First-principles data

## Na₃Ba₃AsSb₂ (space group P-62m), (10-10) slab, 21.6 Å thin film
revTPSS results
theoretical direct gap Eg,dir: 0.629 eV

## tin monosulfide (space group P4/m), Se_S defect (site 1 of 2), site fraction 1/16
HSE06 results
remark: doubtful: it includes the strain energy of another functional's geometry
substitution energy: 0.02 eV

## La2SnI2 (space group P-3m1), sheet, 2 layers
LDA results
electron affinity: 4.66 eV

## ZrFe6P4 (space group P-6m2), neutral Fe vacancy (4-fold site), 33-atom cell
PBEsol results
density of electronic states g(E) within roughly 0.4 eV on either side of the Fermi level: 0.793 states/eV per atom

## LaRu₂GeN (space group Cmcm)
r2SCAN results
lattice parameter a: 3.958 Å
b-axis length: 11.32 Å
unit-cell edge length c: 7.270 Å

## Hf₃SnSe₈ (space group P2/m), two-dimensional crystal, 1-layer slab
rev-vdW-DF2 results
E_vac − EF: 5.97 eV

## MgV₄S₈ (space group F-43m), (0 0 1) slab, 9.7 Å thin film
r2SCAN results
largest local magnetic moment (spin contribution): 1.676 μ_B

## Fe7Ni (space group P4/mmm)
PBEsol results
remark: doubtful
lattice parameter a: 4.878 Å
unit-cell edge length c: 3.454 Å

## Ag₃Cu₂Al₃ (space group R3m), Hg_Al defect (next to 9 Al and 3 Cu), site fraction 1/12
LDA results
density of electronic states g(E) within roughly 0.4 eV on either side of the Fermi level: 0.276 states/eV per atom

## BiNO₄ (space group Aem2), two-dimensional crystal, 1-layer slab
r²SCAN+D3(BJ)-ATM results
E_f: -0.72 eV per atom

## GeSi7 (space group P1)
GFN1-xTB (tight binding) results
theoretical max. energy gap near EF: 0.471 eV
theoretical E_gap (HOMO-LUMO): 0.471 eV

## V₄Ni₅ (space group I4/mmm), Zn_Ni defect (next to 8 Ni and 4 V), site fraction 1/15
r2SCAN results
lattice parameter a: 8.017 Å
unit-cell edge length c: 3.259 Å
average distance from the dopant site to its 12 nearest neighbors: 2.548 Å
ΔV_atom/V_atom: 0.965 %

## LiBa₂CuP₂ (space group P-6m2), (11-20) slab, 4.3 Å thin film
HLE16 results
ionization energy: 2.74 eV

## ScNbPd₁₄ (space group P4/mmm), neutral V_Pd defect (site 1 of 5), simulation box of 32 atoms
PBEsol results
density of electronic states g(E) within roughly 0.4 eV on either side of the Fermi level: 1.038 states/eV per atom

## LaAu2GaSn (space group P4/nmm), (100) surface, 6.8 Å film
MS1 results
remark: doubtful: it includes the strain energy of another functional's geometry
specific surface energy: 1.04 J/m2

## Cd₂SnGeAs₄ (space group I-42m), (1 0 0) slab, 14.7 Å thin film
HISS results
ionization energy: 5.44 eV

## Mg₃RuPd₂Sn₃ (space group P-62m)
HSE06 results
theoretical E_gap: 0.00 eV

## Sc₂Mn₃Al (space group R-3m), Lu_Sc defect, site fraction 1/8
MS-PBEl results
density of electronic states g(E) within roughly 0.4 eV on either side of the Fermi level: 0.838 states/eV per atom

## ScAlCl₆ (space group R3)
PET-OMat-S+D3(BJ) (machine-learned potential) results
E_f: -2.12 eV per atom

## TiMo₂Si₂C₅ (space group R3m), In_Ti defect, site fraction 1/4
HSE06 results
density of electronic states g(E) within roughly 0.4 eV on either side of the Fermi level: 0.279 states/eV per atom

## Ba₂PoMnO₆ (space group Fm-3m), (1 1 0) slab, 11.6 Å thin film
PBEsol results
remark: not the ground state
ionization energy: 3.95 eV

## Ca3InN3 (space group Cmcm), (001) surface, 10.0 Å film
HISS results
electron affinity: 2.70 eV

## Cr₂CoGe (space group F-43m), (1 1 0) slab, 4.0 Å thin film
PBEsol results
remark: doubtful: the result may have an error that comes from the set-up or the analysis
DOS spin polarization near EF: -30.91 %

## lithium hexafluorophosphate (space group Fm-3m), (1 1 0) slab, 12.9 Å thin film
PBEsol results
theoretical E_gap: 7.03 eV

## pentaniobium trisilicide (space group Fmmm), Au_Nb defect (11-fold site), site fraction 1/20
HSE06 results
remark: doubtful
substitution energy: 2.61 eV

## YZn₂Ga₂ (space group I4/mmm), (1 0 0) slab, 12.1 Å thin film
r²SCAN+D3(BJ)-ATM results
remark: doubtful: the cells may differ in a second way, such as a distortion that only some of them made, so their differences needn't come from the stated change
specific surface energy: 1.27 J/m2

## nickel disulfide (space group Pnnm), (1 0 0) slab, 13.6 Å thin film
r2SCAN results
specific surface energy: 0.65 J/m2

## Sc₄InS₂ (space group P2₁/m), I_S defect, site fraction 1/8
PET-OMat-S (machine-learned potential) results
substitution energy: 3.39 eV

## Li2SrSnSe4 (space group I-42m), (100) surface, 10.5 Å film
r²SCAN+SOC results
electron affinity: 4.09 eV

## SrCa₅Zn₆ (space group C2/m), neutral V_Ca defect (site 3 of 3), pure-element reservoirs, 36-atom supercell
HSE06 results
remark: doubtful: it includes the strain energy of another functional's geometry
energy of formation: 1.62 eV

## SnGe₆ (space group R-3m), neutral Ge_Sn defect, 42-atom cell, Ge-rich growth conditions
HSE06 results
remark: doubtful: it includes the strain energy of another functional's geometry
energy of formation: 0.00 eV

## MoRhPt (space group I4mm), (110) surface, 9.7 Å film
r2SCAN results
average nearest-neighbor distance: 2.626 Å
separation of the film's two opposite outermost atomic planes: 7.706 Å
shortest nearest-neighbor distance: 2.537 Å